According to vdW-DF3-opt2, hexagonal TaNb3Te8 [P-6m2] has a total magnetic moment per atom of 0.00 μB/atom. According to r²SCAN+rVV10, tetragonal Dy2O2IBr [P4mm] (remark: 4f moments left out) has a total magnetic moment per atom of 0.00 μB/atom. According to r²SCANh, orthorhombic MgCd3Te4 [Amm2] has a total magnetic moment per atom of 0.00 μB/atom. According to r²SCAN, triclinic Y4In4O11 [P1] has a total magnetic moment per atom of 0.00 μB/atom. At the r²SCAN level, cubic LiPd2Sn [Fm-3m] shows a total magnetic moment per atom of 0.00 μB/atom. According to PBE0, orthorhombic BaLu2O4 [Pnma] has a total magnetic moment per atom of 0.00 μB/atom. According to r²SCAN+rVV10, monoclinic GaSiO3 [C2/c] has a total magnetic moment per atom of 0.00 μB/atom. At the r²SCAN level, orthorhombic ZnGeAsP [I212121] shows a total magnetic moment per atom of 0.00 μB/atom. According to HSEsol, monoclinic CuPt2S4 [P2/m] has a total magnetic moment per atom of 0.00 μB/atom. At the PBE0 level, trigonal CaAs2O6 [P-31m] shows a total magnetic moment per atom of 0.00 μB/atom. At the r²SCAN level, hexagonal Sc10Ge3Te3 [P-62m] shows a total magnetic moment per atom of 0.20 μB/atom. According to r²SCAN+rVV10, monoclinic MnTi2S6 [C2/m] has a total magnetic moment per atom of 0.00 μB/atom. At the r²SCAN level, Y2ZrO5 [Cmc21] shows a total magnetic moment per atom of 0.00 μB/atom. At the r²SCAN+rVV10 level, BeCdSn2Sb4 [I-42m] shows a total magnetic moment per atom of 0.00 μB/atom. At the r²SCAN level, rhombohedral Ba2CrNbO6 [R-3m] shows a total magnetic moment per atom of 0.00 μB/atom. According to r²SCAN, La2N2S [C2/c] has a total magnetic moment per atom of 0.00 μB/atom. According to GGA-PBEsol, orthorhombic Nb6Mo5Pt [Immm] has a total magnetic moment per atom of 0.00 μB/atom. According to r²SCAN, Mn2AgZn9 [P4/mmm] has a total magnetic moment per atom of 0.00 μB/atom. According to r²SCAN, Cu2TiO3 [Cmc21] has a total magnetic moment per atom of 0.00 μB/atom. At the HSE level, orthorhombic Sr5Nb5O17 [Pnnm] shows a total magnetic moment per atom of 0.00 μB/atom. At the r²SCAN level, trigonal Au2ZnAl2 [P-3m1] shows a total magnetic moment per atom of 0.00 μB/atom. At the r²SCAN level, tetragonal Nd2Pd2Ag [P4/mbm] (remark: 4f moments left out) shows a total magnetic moment per atom of 0.00 μB/atom. At the r²SCAN level, Ba3WN3 [P63/m] shows a total magnetic moment per atom of 0.00 μB/atom. According to r²SCAN, AgAlCl4 [I-4] has a total magnetic moment per atom of 0.00 μB/atom.